Calculated properties

cubic diamond (C), complex of a substitutional Ge impurity and a substitutional B impurity, charge 0, spin 1/2, about C3v symmetry, nucleus: Ge with 3 C at 1.78 Å and 1 B at 1.86 Å, part of the defect, 1.86 Å from the atom with the most spin by DD-PBE0 on HSE06 geometries -> nuclear quadrupole coupling constant CQ of ⁷³Ge -48.0 MHz, Voronoi spin population of the atom 0.182 electrons
tetragonal GeO2, complex of substitutional N on the O site and substitutional Al on the Ge site, charge +1, spin 1/2, about C1 symmetry, nucleus: Ge with 5 O at 1.84 to 1.92 Å and 1 N at 1.94 Å, 1.94 Å from the atom with the most spin by DD-PBE0 on HSE06 geometries (remark: this charge is never the stable one; the sign means little, as η is near 1) -> nuclear quadrupole coupling constant CQ of ⁷³Ge -24.0 MHz
GaN, complex of substitutional Ge on the Ga site and substitutional Cd on the Ga site, charge +1, spin 1/2, about C1 symmetry, nucleus: Ge with 4 N at 1.83 to 1.89 Å, part of the defect, 3.92 Å from the atom with the most spin by HSE06 -> nuclear quadrupole coupling constant CQ of ⁷³Ge 14.4 MHz, ηQ 0.79, Voronoi spin population of the atom -0.001 electrons, net p-electron spin within the atom's projector augmented-wave sphere -0.001 electrons